Calculated properties

InAl5N6 (P3m1, no. 156), point defect Mg_In, substitution level 1/4 by PBE => calculated largest gap near EF 1.924 eV, calculated E_gap (HOMO-LUMO) 0.000 eV